Calculated properties

Within RPBE ΔSCF on r²SCAN+rVV10 geometries, a surface Co atom (bonded to 9 Co, and to F of the adsorbate; level with the adsorbate-free surface's top heavy atom; one of 7 alike) beside the adsorbed product of the step WF6 → WF5* + F* on uncovered (0001) face of cobalt (coverage = 1.19/nm2) (remark: its lab check passed, but had no case like this; its calibration, in a metal, may not carry over; the product may have lower forms; about the mean of a spin-split line) is found to have a core-level Co 2p3/2 binding energy (from the Fermi level, calibrated to one measured line) of 778.10 eV.

A Co atom (bonded to 4 C and Co, and to 2 Ru of the surface; one of 2 alike) of intact adsorbed dicobalt hexacarbonyl tert-butylacetylene on bare Ru(0001) (coverage 0.63 per nm²) was studied in r²SCAN ΔSCF on r²SCAN+rVV10 geometries (remark: its lab check passed, but had no case like this; partly dissociated, with a bond stretched by over 18%; its calibration, in a metal, may not carry over; less sure for a transition metal in a compound), where its core-level Co 2p3/2 binding energy (from the Fermi level, calibrated to one measured line) equals 779.20 eV.

Within RPBE ΔSCF on r²SCAN+rVV10 geometries, a Co atom (bonded to 5 C and Co) of intact adsorbed dicobalt hexacarbonyl tert-butylacetylene on clean (010) face of orthorhombic NiSi (Pnma, shortest axis b) (coverage = 0.44/nm2) (remark: its lab check passed, but had no case like this; the thin slab distorts; the surface is metastable, as it has a lower form; partly dissociated, with a bond stretched by over 18%; its calibration, in a metal, may not carry over; a bond of the surface opens; less sure for a transition metal in a compound) is found to have a core-level Co 2p3/2 binding energy (from the Fermi level, calibrated to one measured line) of 779.37 eV.

A surface Co atom (bonded to 7 Si, and to Br of the adsorbate; 0.5 Å below the adsorbate-free surface's top heavy atom; one of 2 alike) beside reacted SiBr4 (split into Br2Si (on Co and Si) and 2 × Br (on Co and Si)) on adsorbate-free CoSi₂(111) cut to expose an intact Si-Co-Si sandwich layer (coverage = 0.91/nm2) was studied in r²SCAN ΔSCF on r²SCAN+rVV10 geometries (remark: its lab check passed, but had no case like this; its calibration, in a metal, may not carry over; other products may be lower), where its core-level Co 2p3/2 binding energy (from the Fermi level, calibrated to one measured line) equals 778.29 eV.